Formula	Space group	measured	Functional	Remark	Result
double perovskite Cs₂LiLuCl₆	-	-	r2SCAN meta-GGA	-	mass density 3.88 g/cm3; formation energy ΔE_cp relative to the most competing phases -18 meV atom⁻¹; atomization energy per atom 3.95 eV/atom
NaAcF₄	P3, trigonal	-	r2SCAN meta-GGA	-	mass density 6.04 g/cm3; formation energy ΔE_cp relative to the most competing phases 33 meV atom⁻¹; atomization energy per atom 5.36 eV/atom
Li₆Mn₄O₇	R3, rhombohedral	-	r2SCAN meta-GGA	-	mass density 3.49 g/cm3; formation energy ΔE_cp relative to the most competing phases 50 meV atom⁻¹; atomization energy per atom 4.40 eV/atom
Y6WO12	R-3	Y6WO12 (Fm-3m): density 6000 kg/m³	r2SCAN meta-GGA	-	mass density 5.89 g/cm3; formation energy ΔE_cp relative to the most competing phases -17 meV atom⁻¹; atomization energy per atom 7.14 eV/atom
CaNb₂N₂	P6₃/mmc, hexagonal	-	r2SCAN meta-GGA	-	volume 13.6 Å3/atom
NaAgF₃	Cc, monoclinic	-	r2SCAN meta-GGA	-	formation enthalpy -1.97 eV/atom
NaBeAsO₄	Pc, monoclinic	-	HSE06 hybrid DFT	-	calculated minimum direct energy gap 6.48 eV
PbPt₂I₆	I4/mcm, tetragonal	-	r²SCAN+rVV10	-	calculated energy band gap 1.14 eV
Sr₃Fe₂O₅	Cmmm, orthorhombic	-	r²SCAN+U	-	magnetic moment per atom 0.00 μ_B/atom
NaAgBiO₃	Pnn2, orthorhombic	-	DD-r²SCANH with spin-orbit coupling	-	energy by which the lowest direct gap exceeds the band gap with the DD-r2SCANH functional 0.00 eV
Cr₂NbO₆	P4₂/mnm, tetragonal	-	r²SCAN+U	-	maximum magnetic moment on an individual atom 2.15 Bohr magnetons; spontaneous magnetization 0.62 T; magnitude of the spin polarisation of the Fermi-level density of states 100 %; min(E_non-FM) − E_FM 35.5 meV per magnetic atom
NaEuTi₂O₆	Pmc2₁, orthorhombic	-	r2SCAN meta-GGA	-	formation enthalpy -3.17 eV/atom
BiCuOS	P4/nmm, tetragonal	-	r2SCAN meta-GGA	-	magnetic moment per atom 0.00 μ_B/atom
Mg2NCl	R-3m	-	r2SCAN meta-GGA	-	compression modulus 89 GPa
La3Re5Si7	Pmm2	-	r2SCAN meta-GGA	-	volume 18.5 Å3/atom
ErZnF₅	Immm, orthorhombic	-	HSE06 hybrid DFT	4f levels left out	calculated minimum direct energy gap 7.04 eV